Calculated properties

Cd3ZnTe3S (Pmm2), -1% uniaxial strain along [001] by GGA-PBEsol (remark: without LO-TO splitting) → top optical phonon 258 cm-1
tetragonal magnesium silver gallium telluride Mg$_{2}$AgGaTe$_{4}$ (#121), +3% uniaxial strain along [001] by AM05 (remark: without LO-TO splitting) → top optical phonon 272 cm-1
Al6Si5 (R-3c) by MACE-MPA-0 (machine-learned potential) (remark: without LO-TO splitting) → top optical phonon 370 cm-1
monoclinic lutetium indium selenide LuInSe$_{2}$ (#8) by r²SCAN (remark: without LO-TO splitting) → top optical phonon 168 cm-1
MoSi2-type Ti$_{2}$Pd by r²SCAN (remark: without LO-TO splitting) → top optical phonon 319 cm-1
monoclinic Al$_{4}$Se$_{3}$S$_{3}$ (#8), -0.5% uniaxial strain along [001] by rVV10 (remark: without LO-TO splitting) → top optical phonon 481 cm-1
tetragonal molybdenum ruthenium germanide MoRu$_{3}$Ge$_{2}$ (#123) by PET-OMAD-S (machine-learned potential) (remark: without LO-TO splitting) → top optical phonon 262 cm-1
rhombohedral titanium tin platinum sulfide TiSnPtS$_{6}$ (#146), +1.2% biaxial strain in the (0001) plane by SevenNet-0+D3(BJ) (machine-learned potential) (remark: doubtful: it relaxed to a cell whose proportions differ from the given one's by over 8%; without LO-TO splitting) → top optical phonon 326 cm-1
Ni2CuGa (P4/mmm) by r²SCAN (remark: without LO-TO splitting) → top optical phonon 277 cm-1
cubic Cu$_{3}$GeN (#221) by r²SCAN (remark: without LO-TO splitting) → top optical phonon 480 cm-1
triclinic NbS$_{2}$F$_{2}$ (#2), at 1 GPa by HSE06+D3(BJ) (remark: without LO-TO splitting) → top optical phonon 617 cm-1
rhombohedral BaSrBiVO$_{6}$ (#146) by r²SCAN (remark: without LO-TO splitting) → top optical phonon 760 cm-1